Computed values

Q: What does DFT (PBEsol) give for AlGaRb₂S₄ [C2]?
A: The E_f is -1.15 eV/atom.

Q: What does optB88-vdW give for Ca₂ClFeO₃ [P4/nmm] (remark: doubtful: it includes the strain energy of another functional's geometry)?
A: The E_f is -2.75 eV/atom.

Q: What does DFT (r2SCAN) give for Hf₂Ni₄Ru₃ [C2/m] (remark: doubtful: it includes the strain energy of another functional's geometry)?
A: The E_f is -0.26 eV/atom.

Task: estimate the hybrid DFT (HSE06) result for AuGaGeSe₄ [I4̄].
Answer: E_f -0.39 eV/atom

Q: What does hybrid DFT (HSE06) give for RuY [P6₃/mmc]?
A: The E_f is -0.39 eV/atom.

Q: What does DFT (PBEsol) give for BaMnNa₂O₈P₂ [P3̄m1]?
A: The E_f is -2.42 eV/atom.

Task: estimate the BEEF-vdW result for V2W7 [P-3m1] (remark: doubtful: it includes the strain energy of another functional's geometry).
Answer: E_f -0.07 eV/atom

Q: What does vdW-DF-C09 give for CoCuSb3 [P63mc]?
A: The E_f is 0.15 eV/atom.

Task: estimate the DFT (r2SCAN) result for Lu6PtIn2 [P-62m].
Answer: E_f -0.62 eV/atom

Q: What does RPA@r²SCAN give for Ir2RhAl4 [R-3m]?
A: The E_f is -0.90 eV/atom.

Q: What does DFT (PBEsol) give for Cd₂Mn₂SeTe₃ [P3m1]?
A: The E_f is -0.16 eV/atom.

Task: estimate the r²SCAN+rVV10 result for CGaMoZr [P3m1].
Answer: E_f -0.53 eV/atom